DFT results

- bare C-type (bixbyite) Y2O3(111), etch step SOCl2(g) → Cl (on 3 Y) + SOCl (on 1 O and 1 Y) (SOCl2 breaking its S-Cl bond), A_cell = 1.94 nm²: r2SCAN+rVV10 (remark: charges from the smooth valence density) total Bader charge of the atoms that came from the gas (with the products adsorbed) -0.29 e
- bare GaSb(110), etch step *SbH + HBr(g) → Br (on 1 Ga) + *SbH-H (HBr splitting its H-Br bond; once the site has reacted with 1 HBr), 1.58 nm² cell: r2SCAN+rVV10 (remark: charges from the smooth valence density) total Bader charge of the atoms that came from the gas (at the transition state) -0.39 e, total Bader charge of the atoms that came from the gas (with the products adsorbed) -0.85 e
- β-Si3N4(10-10) slab capped with 4.5 NH2/nm² and 4.5 NH/nm², etch step (*N)2Si(OH)2 + H2O(g) → (*N)Si(OH)3 + *NH (H2O breaking the Si-N back bond; once the site has reacted with 1 H2O), A_cell = 1.32 nm²: r2SCAN+rVV10 (remark: charges from the smooth valence density) total Bader charge of the atoms that came from the gas (at the transition state) -0.20 e, total Bader charge of the atoms that came from the gas (with the products adsorbed) -0.37 e
- bare α-Al2O3(0001), etch step Br2(g) → Br (on 1 Al) + Br (on 1 O), with the surface's O-Al formed (Br2 breaking its Br-Br bond), 1.37 nm² cell: r2SCAN+rVV10 (remark: charges from the smooth valence density) total Bader charge of the atoms that came from the gas (with the products adsorbed) -0.44 e
- α-cristobalite SiO2(101) with 4.9 Si-H per nm², etch step (*O)3SiH + H2O(g) → (*O)2SiH(OH) + *OH (H2O breaking the Si-O back bond), 1.63 nm² cell: r2SCAN+rVV10 (remark: charges from the smooth valence density) total Bader charge of the atoms that came from the gas (at the transition state) -0.07 e, total Bader charge of the atoms that came from the gas (with the products adsorbed) -0.10 e